Computed values

A Co dopant on a Si site in 3C-SiC (F-43m) (q = +1, n_def = 1 × 10²⁰ cm⁻³, no scattering by free carriers) was studied in PBEsol (partly with r2SCAN force constants) + T-matrix and Boltzmann transport (remark: the same calculation in r2SCAN missed its lab check on dopants that give free carriers; the defect's scattering is probably a little low; may not be converged in the phonon mesh; from a small supercell, whose images affect the defect strongly), where its lattice thermal conductivity (T = 300 K, boundary mean free path Λ_b = 20 nm) equals 29.4 W/m·K, its lattice thermal conductivity (T = 300 K, boundary mean free path Λ_b = 100 nm) equals 65.1 W/m·K and its lattice thermal conductivity (T = 300 K, boundary mean free path Λ_b = 1000 nm) equals 122 W/m·K.
Within PBEsol (partly with r2SCAN force constants) + T-matrix and Boltzmann transport, an O dopant on a N site in wurtzite AlN (off-centre O configuration, q = -1, n_def = 1 × 10^20 cm^-3, phonon–electron scattering omitted) (remark: the same calculation in r2SCAN missed its lab check on dopants that give free carriers; the defect's scattering is probably a little low) is found to have a κ_lat perpendicular to c at room temperature of 112 W/m·K and a lattice contribution to the thermal conductivity in the c direction at room temperature of 114 W/m·K.
Within r2SCAN + T-matrix and Boltzmann transport, interstitial Fe in C (Fd-3m) (neutral, 2 unpaired electrons, 1e20 defects/cm³) (remark: this method missed its lab check; leaves out scattering by the defect's spin or reorientation) is found to have a LTC at room temperature with the defect modelled as massless and altering only the interatomic force constants of 548 W/m·K.